Within MACE-MPA-0 (machine-learned potential), BiCdFeSr (I4/mmm) is found to have a lowest optical phonon at the zone centre (negative if imaginary) of -52.91 cm⁻¹. HfZrO4 (P-4m2) (-0.8% biaxial strain in the (110) plane) was studied in DFT (PBEsol), where its lowest optical phonon at the zone centre (negative if imaginary) equals 109.2 cm⁻¹ and its mean electronic relative permittivity equals 5.385. B2NP (P3m1) was studied in DFT (PBEsol), where its lowest optical phonon at the zone centre (negative if imaginary) equals 266.2 cm⁻¹. CdHgSSe (R3m) (-1% biaxial strain in the (0001) plane) was studied in DFT (PBEsol), where its lowest optical phonon at the zone centre (negative if imaginary) equals 28.05 cm⁻¹. CdBe3F8 (C2/m) was studied in PET-MAD-S 1.6 (machine-learned potential), where its lowest optical phonon at the zone centre (negative if imaginary) equals -372.4 cm⁻¹. N5Nb3Ta2 (R-3m) was studied in PET-MAD-S 1.6 (machine-learned potential), where its lowest optical phonon at the zone centre (negative if imaginary) equals 70.86 cm⁻¹. Within DFT (PBE), Cl2CsRb (P4/mmm) (-1% biaxial strain parallel to (001)) is found to have a lowest optical phonon at the zone centre (negative if imaginary) of 36.95 cm⁻¹ and a mean electronic relative permittivity of 2.698. Within MACE-MPA-0 (machine-learned potential), HfO4Ta (P21/c) is found to have a lowest optical phonon at the zone centre (negative if imaginary) of 53.29 cm⁻¹. Within MACE-MPA-0+D3(BJ) (machine-learned potential), AsClMg2 (P3m1) (-2.4% biaxial strain parallel to (0001)) is found to have a lowest optical phonon at the zone centre (negative if imaginary) of 85.33 cm⁻¹. wurtzite BP (P63mc) was studied in DFT (PBE), where its lowest optical phonon at the zone centre (negative if imaginary) equals 215.7 cm⁻¹ and its mean electronic relative permittivity equals 9.064. When BP (zinc-blende, F-43m) is measured, the electronic permittivity is 8.2. Within DFT (PBE), InGaAsSb (Pmm2) (on the lattice of InGaPSb) is found to have a lowest optical phonon at the zone centre (negative if imaginary) of 41.12 cm⁻¹. Nb2Al2CN3 (Cmmm) was studied in PET-MAD-S 1.6 (machine-learned potential), where its lowest optical phonon at the zone centre (negative if imaginary) equals -50.04 cm⁻¹. Within MACE-MPA-0 (machine-learned potential), P2S5 (Fdd2) (remark: doubtful: it relaxed to a cell whose proportions differ from the given one's by over 8%) is found to have a lowest optical phonon at the zone centre (negative if imaginary) of -35.73 cm⁻¹. Within DFT (PBE), rock-salt NSc (uniaxial [110] strain of -1.2%) is found to have a lowest optical phonon at the zone centre (negative if imaginary) of 273.0 cm⁻¹. Ga5N6Sc (Cm) was studied in PET-OMat-S (machine-learned potential), where its lowest optical phonon at the zone centre (negative if imaginary) equals 129.3 cm⁻¹. chalcopyrite As2SnZn was studied in DFT (PBEsol), where its lowest optical phonon at the zone centre (negative if imaginary) equals 58.59 cm⁻¹.